Within ωB97M-V/C-PCM//B3LYP-D4, HF-mediated Si–N bond cleavage in the SiF3-N(SiH3)2 cluster model of SiN_x in water (1 further explicit water, etchant at 1 mol/L, associative path) (remark: this method missed its lab check; no saddle was found, so a constrained structure stands in for it) is found to have a Gibbs energy of the fourth transition state relative to the separated reactants (Si-N breaks, 25 °C) of 6.5 kJ/mol. the wet-etch step in which aqueous HF2⁻ breaks the Si-O bond of the SiO2 cluster model SiF3-OSiH3 (6 further explicit waters, etchant at 1 mol/L, associative path) was studied in ωB97M-V/SMD//B3LYP-D4 (remark: this method missed its lab check), where its Gibbs energy of the fourth transition state relative to the separated reactants (Si-O breaks, 25 °C) equals -19.2 kJ/mol and its Gibbs energy of the product complex relative to the separated reactants (25 °C) equals -24.0 kJ/mol. the aqueous cleavage of the Si-O bond of SiF3-OAl(OH)3⁻ (a cluster model of a silicate of Al) by water (helped by H3PO4) (3 further explicit waters, etchant at 1 mol/L, associative path) was studied in PBE0-D3(BJ)/SMD//B3LYP-D4 (remark: this method missed its lab check; in ωB97M-V/SMD it lies below a neighboring minimum, so is no barrier from that side; includes the metal's uptake of water; the metal may hold too few waters; forms with a further bridge, which can be much lower, were left out), where its Gibbs energy of the fourth transition state relative to the separated reactants (H transfer, 25 °C) equals 2.5 kJ/mol. Within PBE0-D3(BJ)/SMD//B3LYP-D4, rupture of the Si-N bond of Si(NH2)3-N(SiH3)2 (cluster model of silicon nitride) in aqueous solution by H2O2 with its O-O bond kept (3 further explicit waters, etchant at 1 mol/L, associative path) (remark: this method missed its lab check; no saddle was found, so a constrained structure stands in for it) is found to have a Gibbs energy of the fourth transition state relative to the separated reactants (Si-N breaks, 25 °C) of 50.6 kJ/mol.